First-principles data

HSE06 ΔSCF on r2SCAN+rVV10 geometries gives a surface Al atom (bonded to 5 O; 2.4 Å below the adsorbate-free surface's top heavy atom) beside intact adsorbed HfCl4 on clean surface of Al2O3 in the amorphous phase (θ = 0.90 nm⁻²) (remark: its lab check passed, but had no case like this; one small patch, and a learned potential made the glass; at best metastable, as a reacted form is lower) an Al 2p3/2 relative binding energy (substrate line set to zero) of 0.32 eV.